DFT results

When cadmium substituting for beryllium (Cd_Be) in wurtzite BeO is calculated with HSE, the r_min(Cd–O), charge state q = +1 is 2.00 Å, the off-center distance of the Cd dopant, charge state +1 is 0.08 Å, the r_min(Cd–O), charge state q = 0 is 2.03 Å, the off-center distance of the Cd dopant, charge state 0 is 0.01 Å, the r_min(Cd–O), charge state q = -1 is 2.10 Å and the off-center distance of the Cd dopant, charge state -1 is 0.07 Å.
When an In atom (neighbours O at 2.09, 2.14, 2.14, 2.18, 2.19 and 2.47 Å; nearest metal In at 3.24 Å; 4.74 Å from the defect) at an O vacancy with one H 3.4 Å away (charge 0; as H on metal; the missing O was bonded to 2 In and 1 Ga; the metals nearest to the vacant site are In at 2.0 Å, In at 2.1 Å, In at 3.4 Å, In at 3.5 Å and In at 3.7 Å) in amorphous In-Ga-O with In:Ga = 3:1 is calculated with HSE06 on r2SCAN geometries (remark: a learned potential made the glass; this form is never the stable one in HSE06), the s-orbital spin population in the atom's PAW sphere is 0.002 electrons, the spin-up minus spin-down p occupancy of the atom's PAW sphere is 0.001 electrons and the d-projected spin population within the atomic PAW sphere is 0.001 electrons.
When a Ga atom (bonded to 4 O; 2.88 Å from the defect) at an O vacancy with one H 3.3 Å away (charge -1; as H on metal; the missing O was bonded to 1 In and 2 Ga; the metals nearest to the vacant site are In at 1.5 Å, Ga at 1.7 Å, Ga at 2.7 Å, Ga at 3.5 Å and In at 3.7 Å) in amorphous In-Ga-O with In:Ga = 1:1 is calculated with r²SCAN (remark: not checked against measurements; a learned potential made the glass; metals trap two of the electrons, and in HSE06 such forms are almost never as stable as charge +1; without the cell's charged background, about 0.2 eV higher per unit of positive charge; with the core hole its sign may differ), the Ga 1s BE shift (initial state only) vs. mean Ga BE of the defect-free film is 0.10 eV and the ΔEB(Ga 1s, initial state) with respect to the same site in the defect-free cell is -0.04 eV.
When a hafnium–nitrogen defect pair (Hf_Zr–N_O) in monoclinic O2Zr (charge 0, spin 1/2, on the O site with 3 Zr at a mean 2.09 Å, about C1 symmetry, nucleus: O with 3 Zr at 2.04 to 2.17 Å, 2.79 Å from the atom with the most spin) is calculated with DD-PBE0 on HSE06 geometries (remark: this charge is never the stable one), the ¹⁷O isotropic hyperfine coupling constant is -11.1 MHz, the A_dip(¹⁷O) (A∥ = A_iso + 2A_dip) is -5.82 MHz and the site spin magnetisation (Voronoi-cell integration) is 0.034 electrons.
When copper substituting for gallium (Cu_Ga) in α-Ga2O3 (charge q = 0, 2S = 2, direction-averaged) is calculated with HSE06 (partly with r2SCAN force constants) + T-matrix and Boltzmann transport (remark: the same calculation in r2SCAN missed its lab check; leaves out scattering by the defect's spin or reorientation), the critical defect concentration for a 10% drop in κL at 300 K is 9.2e+20 cm^-3.
When a Zn atom (bonded to 4 O; 3.84 Å from the defect) at an O vacancy (charge 0; the missing O was bonded to 1 In, 1 Ga and 2 Zn; nearest metals In at 1.6 Å, Ga at 1.9 Å, Zn at 2.1 Å, Zn at 2.1 Å and Zn at 3.5 Å) in amorphous In-Ga-Zn oxide (In:Ga:Zn = 1:3:6) is calculated with HSE06 on r2SCAN geometries (remark: such values missed their lab check; a learned potential made the glass), the ⁶⁷Zn C_Q is 17.5 MHz.
We ran RPBE ΔSCF on r2SCAN+rVV10 geometries on a C atom (bonded to 3 H and N) of intact adsorbed MeNH2 on bare C54-TiSi2(001) (coverage 0.64 per nm²) (remark: not checked against measurements; the thin slab distorts; the surface is metastable, as it has a lower form) and found that its core-level C 1s binding-energy shift (relative to C bonded to 3 H and N in gaseous MeNH2, after adding the adsorbate-free surface's work function) is -1.31 eV.
When the gas-phase dipolar dissociation e⁻ + CoCl2·THF → CoCl·THF⁺ + Cl⁻ + e⁻ (thf: tetrahydrofuran) is calculated with ωB97M-V//ωB97X-D3(BJ) (remark: not checked against measurements), the thermodynamic energy threshold E_thr at 0 K is 7.19 eV.
When a PKA on the B sublattice of BN (h-BN structure, bonded to 3 N, 192-atom cell, 0 K, r2SCAN+rVV10 lattice parameters, PKA direction [-0.54 -0.46 1 0.4] in four-index notation, 43° off-bond, 0.8 Å impact parameter on the B atom 5.0 Å ahead) is calculated with r2SCAN molecular dynamics (remark: not checked against measurements; run without spin, though a magnetic state lies lower), the stored energy of the relaxed damage for a recoil energy of 32.6 eV is 14.42 eV.
We ran RPBE//rev-vdW-DF2 on the step Ir(1,5-COD)(Cp)* + O* ⟶ Ir(cyclo[CCH2CH2CHCHCH2CH2CH])(Cp)* + OH* on the (211) surface of Ir (cod: 1,5-cyclooctadiene) (remark: this method puts whole depositions too far uphill; an adsorbate's ring lies on the surface, and has nearly left its metal) and found that its reaction energy relative to isolated adsorbed species, without coadsorbate interactions is -0.77 eV.
When a Zn atom (neighbours O at 1.93 and 1.95 Å; nearest metal Zn at 2.69 Å; 3.19 Å from the defect) with the most spin in its sphere at an O vacancy holding one H (charge 0; as H on metal; the missing O was bonded to 1 In and 2 Zn; nearest metals Zn at 1.8 Å, Zn at 1.9 Å, In at 2.7 Å, Zn at 3.2 Å and Zn at 3.7 Å) in amorphous In-Zn-O with In:Zn = 1:1 is calculated with LAK on r2SCAN geometries (remark: a learned potential made the glass; this form is never the stable one in HSE06), the s-orbital spin population in the atom's PAW sphere is 0.147 electrons, the spin-up minus spin-down p occupancy of the atom's PAW sphere is 0.079 electrons and the d-projected spin population within the atomic PAW sphere is -0.014 electrons.
When silver substituting for titanium (Ag_Ti) in cubic O3SrTi is calculated with DD-RSH-CAM, the 300 K emission peak width (FWHM) for capture of a CBM electron by the -1 charge state is 0.78 eV.
When a C atom (in C2H5Zn; bonded to 3 H and C) of the adsorbed product of the step O-H* + ZnEt2 → O-ZnEt* + C2H6 on OH-terminated amorphous Al2O3 (7.2 OH nm⁻²) (adsorbed at a surface density of 0.90 × 10¹⁴ per cm²) is calculated with r2SCAN on r2SCAN+rVV10 geometries (remark: one small patch, and a learned potential made the glass; the surface is metastable, as it has a lower form; the product may have lower forms), the ground-state Bader charge of C is 0.03 e, the net Bader charge of the core-ionized carbon atom, core-hole charge included is -1.10 e and the change in adsorbate Bader electron population from the ground state to the core-hole state (overestimates electron transfer) is 0.11.
We ran BEEF-vdW on rev-vdW-DF2 geometries on an ordered monolayer of the carboxylic acid C11H5F17O2 (R-COOH → RCOO* + H*, R = 1H,1H,2H,2H-perfluorodecyl, H* on a surface anion) on bare rutile TiO2(110) (3.49 × 10¹⁴ molecules/cm², 2 per cell) (remark: this kind of calculation missed its lab check; sensitive to the slab's thickness; such changes were mostly too negative; protons moved, so the layer isn't quite the equation's product) and found that its change in work function after coating, taken as the vacuum-level step with band bending neglected is 0.29 eV.
When tetragonal O2Ru (#136) (rutile type, tensile loading in the [001] direction, transverse and shear stresses relaxed) is calculated with r²SCAN (remark: past the first instability in r2SCAN), the length of the most stretched Ru–O bond at 15% tensile strain is 2.133 Å, the length of the most stretched Ru–O bond at 17.5% tensile strain is 2.168 Å, the length of the most stretched Ru–O bond at 20% tensile strain is 2.202 Å, the length of the most stretched Ru–O bond at 21.2% tensile strain is 2.219 Å, the length of the most stretched Ru–O bond at 22.5% tensile strain is 2.237 Å and the length of the most stretched Ru–O bond at 23.8% tensile strain is 2.255 Å.
When an indium–carbon defect pair (In_Si–C_i) in Si-I (total spin moment of 1 μB in the 0 charge state and 0 μB in the -1 charge state) is calculated with r²SCAN (remark: such values missed their lab check), the E_rel (q = 0, from the q = -1 geometry) is 0.08 eV, the Huang–Rhys factor on the q = 0 potential energy surface, starting from the q = -1 structure is 2.7, the effective mode energy in charge state 0, one-dimensional 0/-1 configuration coordinate is 29 meV, the E_rel (q = -1, from the q = 0 geometry) is 0.08 eV, the Huang–Rhys factor on the q = -1 potential energy surface, starting from the q = 0 structure is 2.7 and the effective mode energy in charge state -1, one-dimensional 0/-1 configuration coordinate is 30 meV.